r²SCAN+rVV10 run on monoclinic Sn2TeSe3 (Pm, monoclinic) finished: closest Sn–Se contact distance = 2.71 Å, closest Sn–Te contact distance = 2.89 Å
r²SCAN+rVV10 with HSE06 band edges run on monoclinic Mg3Se2S (Cc, monoclinic), native Mg interstitial (Mg_i), in the growth that favours it most finished: defect formation energy ΔH_D,q (q = +2, E_F = E_V) = -3.62 eV
HSE run on zircon-type YAsO4 (I41/amd), Si on As's site (remark: further charges may be stable) finished: acceptor ionization energy (0/1-) = 1.19 eV, (0/1-) thermodynamic transition level below the conduction band edge = 4.92 eV
r²SCAN run on AgZn2GaSe4 (I-42m), (101) surface, ending in half a plane of Ag over Se finished: change in distance of the outermost Ag atoms from the slab midplane on relaxation = -0.83 Å
r²SCAN with HSE06 band edges run on half-Heusler ScNiSb, interstitial H atom (H_i), in the growth that favours it most (remark: further charges may be stable) finished: defect formation energy ΔH_D,q (q = +1, E_F = E_V) = 1.50 eV, defect formation energy ΔH_D,q (q = -1, E_F = E_V) = 2.16 eV
r²SCAN run on orthorhombic Ca3NbN3 (Cmcm, orthorhombic), neutral vacant Ca site (VCa), site 4c at 0 0.11 0.25, Ca-rich finished: formation energy before relaxation = 4.94 eV
r²SCAN+rVV10 run on monoclinic AlICl6 (P2_1, monoclinic) finished: ΔH_f = -1.10 eV/atom
r²SCAN with HSE06 band edges run on maricite-type AgMgVO4, Si on the vanadium site (Si_V) (remark: further charges may be stable) finished: zero-phonon line (ZPL) for electron capture at q = 0 = 2.78 eV, Franck–Condon relaxation energy on electron trapping by the 0 charge state = 0.72 eV, mean phonon energy ħω for electron capture at q = 0 = 64 meV, lower bound to the Huang-Rhys S factor for electron capture at a centre in charge state 0 = 11.3, configuration-coordinate crossing-point barrier for electron capture by the 0 charge state = 1.48 eV, PL band maximum ħω_max for radiative capture of a CBM electron in charge state 0 = 2.06 eV
r²SCAN+rVV10 run on monoclinic stannous monofluorophosphate (P2_1/c, monoclinic), (010) slab, OF-terminated, with Sn beneath finished: change in distance of the outermost O atoms from the slab midplane on relaxation = -0.03 Å, change in distance of the outermost F atoms from the slab midplane on relaxation = 0.09 Å
r²SCAN with HSE06 band edges run on pseudowollastonite-type barium metagermanate (C2/c, monoclinic), native Ba interstitial (Ba_i), in the growth that favours it most (remark: further charges may be stable) finished: defect formation energy ΔH_D,q (q = +2, E_F = E_V) = -4.97 eV
r²SCAN run on β-carborundum, H-H pair (H_i–H_i) finished: binding energy of the complex for (H_i-H_i) (q = +2) formed from H_i (q = +1) + H_i (q = +1) (positive if bound) = -0.32 eV, binding energy of the complex for (H_i-H_i) (q = 0) formed from H_i (q = -1) + H_i (q = +1) (positive if bound) = 1.44 eV
HSE run on tetragonal hafnium(IV) silicate (I4_1/amd, tetragonal), vacancy-vacancy pair (VHf–VO) (remark: v_Hf(-4) may not be converged) finished: binding energy of the complex for (Vac_Hf-Vac_O) (q = -2) formed from Vac_Hf (q = -4) + Vac_O (q = +2) (positive if bound) = 3.79 eV, binding energy of the complex for (Vac_Hf-Vac_O) (q = -3) formed from Vac_Hf (q = -4) + Vac_O (q = +1) (positive if bound) = 2.65 eV
r²SCAN+U run on tetragonal Cr2TeO6 (P4_2/mnm, tetragonal), (001) slab, CrO2-terminated, with TeO2 beneath finished: surface energy γ = 1.93 J m-2
r²SCAN with HSE06 band edges run on La3InO6 (Cmc21), Zr on La's site, site 8b at 0.2 0.39 0.04 (remark: further charges may be stable) finished: (1+/1-) thermodynamic transition level above the valence band edge = 3.56 eV, (1+/1-) thermodynamic transition level below the conduction band edge = 0.72 eV
r²SCAN run on orthorhombic Ti3InN (Cmmm, orthorhombic), (010) slab, terminated by half a plane of In, with 2 Ti beneath finished: change in distance of the outermost In atoms from the slab midplane on relaxation = 0.00 Å
r²SCAN with HSE06 band edges run on monoclinic Cu2CdGeTe2S2 (C2, monoclinic), vacant Cd site (VCd), in the growth that favours it most finished: formation energy for E_F in the middle of the band gap = 0.76 eV
HSE run on SrY2O4 (Fd-3m), interstitial Y (remark: further charges may be stable) finished: (3+/2+) thermodynamic transition level above the valence band edge = 4.31 eV, (3+/2+) thermodynamic transition level below the conduction band edge = 0.97 eV, (2+/1+) thermodynamic transition level above the valence band edge = 5.15 eV, (2+/1+) thermodynamic transition level below the conduction band edge = 0.12 eV
r²SCAN with HSE06 band edges run on orthorhombic BaAl4S7 (Pmn2_1, orthorhombic), vacant Ba site (VBa) (remark: further charges may be stable) finished: unpaired electron count at charge +2 = 0.00, unpaired electron count at charge -1 = 1, unpaired electron count at charge -2 = 0.00
r²SCAN run on ZnSe, Cr migration by the interstitial mechanism, zinc-blende, charge +1, unpaired electrons: 5 (remark: this method missed its lab check) finished: 3D migration barrier = 0.37 eV
r²SCAN with HSE06 band edges run on cubic Cd3ZnS4 (P-43m, cubic), Li on the Zn site (LiZn) finished: zero-phonon line (ZPL) for electron capture at q = 0 = 2.09 eV, Franck–Condon relaxation energy on electron trapping by the 0 charge state = 0.71 eV, mean phonon energy ħω for electron capture at q = 0 = 20 meV, lower bound to the Huang-Rhys S factor for electron capture at a centre in charge state 0 = 35.7, configuration-coordinate crossing-point barrier for electron capture by the 0 charge state = 0.67 eV, PL band maximum ħω_max for radiative capture of a CBM electron in charge state 0 = 1.38 eV
HSE run on monoclinic Ba2NdBiO6 (C2/m, monoclinic), (001) slab, terminated by half a plane of Bi, with 2 O beneath, from the bulk band edges (remark: 4f levels left out) finished: ionisation energy = 5.18 eV
r²SCAN run on TlIn3S5 (C2/m), (010) surface, ending in TlIn3S5 over TlIn3S5 finished: offset of occupied surface levels above the VB edge = 0.37 eV, scalar surface stress ½ Tr f (positive if tensile) = -0.2 N/m
r²SCAN run on rhombohedral MnFe3Si4 (R3, rhombohedral), (01-12) slab, terminated by half a plane of Si, with Si and FeSi beneath and, on the other side, terminated by half a plane of Si, with FeSi beneath finished: mean specific surface energy = 1.99 J m-2, mean direction-averaged surface stress (tensile positive) = 1.1 N/m
HSE run on MgCdTe2 (Pm), (10-1) surface, ending in half a plane of Cd over Te, from the bulk band edges finished: ionisation energy = 5.43 eV
r²SCAN+U run on triclinic BaFe2(P2O7)2 (P-1, triclinic), (001) slab, terminated by half a plane of Ba, with O beneath finished: magnetization integrated within the sphere around each topmost Fe atom = 3.96 μB
r²SCAN run on orthorhombic Ba2Nb2O7 (Cmc2_1, orthorhombic), (130) slab, O-terminated, with O and Ba beneath, from the bulk band edges finished: ionisation energy = 5.81 eV
r²SCAN+U run on monoclinic TaWO5 (C2/c, monoclinic), (11-1) slab, terminated by half a plane of W, with O beneath, from the bulk band edges finished: electron affinity χ = 4.62 eV
r²SCAN run on triclinic Hf7ZrO16 (P-1, triclinic), self-trapped hole (STH) finished: E_ST = 0.40 eV, energy level above the valence band maximum = 1.36 eV, energy cost of the lattice distortion = 0.96 eV
r²SCAN+rVV10 with HSE06 band edges run on K2AgSbS4 (Pnn2), samarium at the silver position, lattice site 2a (0 0 0.51), growth environment most favourable for its incorporation (remark: further charges may be stable) finished: formation energy for E_F in the middle of the band gap = 2.68 eV
r²SCAN with HSE06 band edges run on tetragonal Zr3GeO8 (I-42m, tetragonal), vacant O site (VO), site 8i at 0.21 0.21 0.41, in the growth that favours it most (remark: further charges may be stable) finished: defect formation energy ΔH_D,q (q = +2, E_F = E_V) = -4.32 eV, defect formation energy ΔH_D,q (q = +1, E_F = E_V) = -1.00 eV, defect formation energy ΔH_D,q (q = 0, E_F = E_V) = 1.50 eV, defect formation energy ΔH_D,q (q = -1, E_F = E_V) = 6.66 eV, defect formation energy ΔH_D,q (q = -2, E_F = E_V) = 12.16 eV
r²SCAN+U+rVV10 run on AgCoF6 (P-1), (12-1) surface, ending in 0.5 F (out of AgCoF2) over 0.5 F (out of 2 F), 0.5 F (out of 2 F), half a plane of AgCoF2, 1.5 F (out of 2 F), 1.5 F (out of 2 F), AgCoF1.5 (out of AgCoF2) and 2 F finished: scalar surface stress ½ Tr f (positive if tensile) = 0.0 N/m
r²SCAN run on BaY2O4 (Pnma), (001) surface, ending in O over O and Ba finished: offset of occupied surface levels above the VB edge = 0.21 eV, bulk CBM minus lowest unoccupied surface-state energy = 0.34 eV, scalar surface stress ½ Tr f (positive if tensile) = -0.2 N/m